Simulation summary

crystal & symmetry & case & theory & result \\
\hline
HfIn$_2$I$_6$ & R$\bar{3}$ & - & HSE06 hybrid DFT & calculated band gap of the monolayer 2.53 eV \\
AgIn$_{0.9}$Ga$_{0.1}$Te$_2$ & I$\bar{4}$2d & random solid solution & r2SCAN+rVV10 & average In–Te bond length 2.81 angstrom; average Ga–Te bond length 2.64 angstrom \\
Ag$_2$GeS$_3$ & Cmc2$_1$ & hydrogen interstitial defect & HSE06 hybrid DFT & (+/-) level relative to the valence band maximum 1.30 eV; (+/-) level's depth below the conduction band minimum 0.33 eV \\
AgGaTe0.75S1.25 & I-42d & random alloy & r2SCAN+rVV10 & ΔE$_f$ -0.5 eV per atom \\